First-principles data

rev-vdW-DF2//r2SCAN+rVV10 run on uncovered cubic TaN(100) in a distorted form, tetrakis(dimethylamido)hafnium adsorbed on a full inhibitor layer of aniline (bound by aniline → C6H6N* + ½ H2; 3.9 per nm²), less one molecule per cell,, 1.54 nm² cell (remark: not checked against measurements; its electronic state is in doubt; the ideal slab's distortion is peculiar to this cell) finished: adsorption energy of the intact molecule, negative when bound = -0.83 eV